Computed values

Crystal; Case; Method; Remark; Result
bare amorphous InGaZnO4; "C atom (bonded to 2 F and C, and to O of the surface; one of 2 alike) of intact adsorbed hexafluorobutadiene, coverage 0.86 per nm²"; r²SCAN ΔSCF on r²SCAN+rVV10 geometries; "its lab check passed, but had no case like this; one small patch, and a learned potential made the glass; a bond of the surface opens"; core-level C 1s binding energy (from the vacuum level of the adsorbate-free surface, calibrated to one measured line) 296.23 eV
free pair of neutral silicon and platinum atoms; Φ = V/VC, with VC the bare-nucleus Coulomb repulsion, lowest electronic state found; scalar-relativistic r²SCAN; not checked against measurements; "screening function (0.6 Å apart) 0.0330; screening function (0.7 Å apart) 0.0227; screening function (0.8 Å apart) 0.0159"
gaseous GeH3I; name: iodogermane; PBE0-D3(BJ)//ωB97X-D3(BJ); "not checked against measurements; probably a little low, as the bonds to iodine come out too short"; anion vertical detachment energy 2.10 eV
gas-phase ion-pair formation e⁻ + Te(vinyl) → Te⁻ + C2H3⁺ + e⁻; -; ωB97M-V//ωB97X-D3(BJ); not checked against measurements; thermochemical threshold energy at 0 K 9.21 eV
Ru(0001), with a quarter layer of O in hcp hollows (2×2); "C atom (bonded to 3 H and Si; C-Si 1.86 Å; one of 2 alike) of intact adsorbed SiMe3(NEt2), coverage 0.99 per nm²"; RPBE ΔSCF on r²SCAN+rVV10 geometries; "not checked against measurements; the hole is probably overscreened in this small cell"; core-level C 1s binding-energy shift (relative to C bonded to 3 H and Si in gaseous SiMe3(NEt2), after adding the adsorbate-free surface's work function) -0.16 eV
gas-phase dissociation AlMe(NEt2)⁺ → Al(NEt2)⁺ + CH3; -; ωB97M-V//ωB97X-D3(BJ); not checked against measurements; dissociation energy at 0 K 3.66 eV
diamond cubic elemental silicon; Mn_i, charge +2, spin 5/2, about Td symmetry, nucleus: Mn with 10 Si at 2.48 to 2.77 Å, part of the defect and with the most spin; PBEsol on HSE06 geometries; "transition-metal guests' couplings missed their lab check; the orbital term is left out, and may be large"; "isotropic ⁵⁵Mn hyperfine coupling a -68.0 MHz; axial ⁵⁵Mn hyperfine coupling b (A∥ = a + 2b) 0.00 MHz"
[Zn(C3H4N2)2(H2O)4]2+ cation in aqueous media; "octahedral, singlet, ligand bound by 2 ring N, protonated at ring N ×2; ligand, in any protonation state: imidazole"; B3LYP-D4/C-PCM with 12 explicit outer waters; -; "mean bond length from Zn to the ligand's ring N 2.092 Å; mean bond length from Zn to water 2.203 Å; number of hydrogen bonds donated to the outer waters 9; number of hydrogen bonds accepted from the outer waters 2"